Calculated properties

compound & case & functional & remark & result \\
\hline
cubic PbTiO₃(110)/Sr₃P₄(010) & - & r²SCAN+rVV10 & - & interface separation energy 1.14 J m-2; d_min (film–substrate) 2.31 Å \\
PbSn0.25Ti0.75O3/KTaO3 on SrTiO3(001) & - & a dielectric-dependent hybrid + spin-orbit coupling & this method failed a lab check: barrier for electrons & CBO (KTaO₃ − PbSn₀.₂₅Ti₀.₇₅O₃) 0.140 eV \\
I4/m Nb5Te4(110) on P4/nmm LaCuOSe(100) & - & r²SCAN+rVV10 & this method failed a lab check: work of separation & interface separation energy 0.61 J m-2 \\
Gd₃Si₅/Si(110) contact, with interfacial F & - & r2SCAN meta-GGA & - & γ_int -0.48 J m-2 \\
TiSi(210)/Ti₉Se₂(010) & - & r²SCAN+rVV10 & - & interface separation energy 2.26 J m-2; d_min (film–substrate) 2.52 Å; interfacial contact potential 0.41 eV \\
SrCu₂O₂(101)/ZnAl₂Se₄(100) & - & r²SCAN+rVV10 & - & interface separation energy 0.44 J m-2; d_min (film–substrate) 2.44 Å; interfacial dipole shift -1.55 eV \\
monolayer BiOI contacted by HfSiS & - & r²SCAN+rVV10 & - & rigid work of separation 0.236 J m-2; interfacial separation d_int 3.481 Å; contact work function 4.783 eV; vacuum level shift on adding the 2D layer -0.048 eV \\
CuBSe₂(110)/FeBO₃(101̄4) & - & r²SCAN+rVV10 & - & interface separation energy 0.68 J m-2; d_min (film–substrate) 1.36 Å; interfacial dipole shift -0.90 eV \\
Ce(111) in contact with K-terminated cubic perovskite-structured KMgF₃(001) & - & r²SCAN+rVV10 with HSE06 band edges & - & n-type Schottky barrier height 2.51 eV \\
CaAg(111)/Ba₂PbO₄(001) contact & - & r²SCAN+rVV10 with HSE06 band edges & this method failed a lab check: a barrier's change between two metals on one substrate & n-type Schottky barrier height -0.15 eV; p-type Schottky barrier height 2.56 eV \\
cubic SrZrO₃(100) on a CoO(100) substrate & - & r²SCAN+rVV10 with HSE06 band edges & - & VBO (SrZrO₃ − CoO) -1.51 eV; CBO (SrZrO₃ − CoO) -0.27 eV \\
R-3c TeO3(0001) on R-3 CaSnO3(0001) & - & r²SCAN+rVV10 with HSE06 band edges & - & VBO (TeO₃ − CaSnO₃) -1.47 eV; CBO (TeO₃ − CaSnO₃) -3.12 eV \\
a-Zr₀.₈La₀.₂O₁.₃₈N₀.₃₅ on top of GaN & - & r²SCAN with hybrid band edges & a learned potential made the glass & VBO (GaN − Zr₀.₈La₀.₂O₁.₃₈N₀.₃₅) -0.075 eV \\
Rh(111)/tetragonal HfO₂(101) contact & - & r²SCAN+rVV10 with HSE06 band edges & this method failed a lab check: a barrier's change between two metals on one substrate & n-type Schottky barrier height 2.96 eV; p-type Schottky barrier height 3.35 eV \\
monolayer InSe on Ni(111) & - & r²SCAN+rVV10 with HSE06 band edges & this method failed a lab check: a barrier's change between two contacts, against spectra & n-type Schottky barrier height 0.385 eV; p-type Schottky barrier height 2.027 eV \\
substitutional B on the Al or Ga site at the AlAs/GaAs(001) heterointerface & 1.56×10¹⁴ per cm² & r2SCAN meta-GGA & - & impurity segregation energy (interface minus bulk GaAs) 0.00 eV; impurity segregation energy (interface minus bulk AlAs) -0.18 eV; ΔE for solute transfer (bulk GaAs → bulk AlAs) 0.18 eV; band offset shift (AlAs − GaAs) -0.01 eV \\